First-principles data

Formula	Symmetry	Theory	Polycrystalline transverse sound velocity [km/s]	Debye temperature from elastic wave velocities [K]
In$_{2}$NAs	P$\bar{4}$m2	PBEsol	2.045	247.7